First-principles data

Crystal & Symmetry & System & Theory & Result \\
\hline
ScZr2B2N2 & R-3m & spin-orbit: if heavy & r²SCAN & electrical resistivity due to phonon scattering at 300 K in the direction of highest conductivity (r²SCAN plus any spin-orbit coupling correction) 10.15 micro-ohm cm; maximum-to-minimum directional resistivity ratio from r2SCAN with any spin-orbit coupling correction 2.33; phonon contribution to the electrical resistivity at 77 K (Ziman formula) 0.65 micro-ohm cm; phonon-limited TCR at 300 K (r2SCAN, including any SOC correction) 0.487 % per K; electron Drude lifetime τ_D at T = 300 K from r2SCAN, with spin–orbit correction if any 17.2 fs; plasma energy ħω_p calculated with r2SCAN, including any SOC shift 4.76 eV \\
MgIn & P4/mmm & spin-orbit: if heavy & r²SCAN & electrical resistivity due to phonon scattering at 300 K in the direction of highest conductivity (r²SCAN plus any spin-orbit coupling correction) 5.06 micro-ohm cm; maximum-to-minimum directional resistivity ratio from r2SCAN with any spin-orbit coupling correction 1.23; electrical resistivity due to phonon scattering at 77 K in the Ziman approximation, using r2SCAN with any correction for spin-orbit interaction 1.08 micro-ohm cm; phonon-limited TCR at 300 K (r2SCAN, including any SOC correction) 0.347 % per K; electron Drude lifetime τ_D at T = 300 K from r2SCAN, with spin–orbit correction if any 9.8 fs; plasma energy ħω_p calculated with r2SCAN, including any SOC shift 9.63 eV \\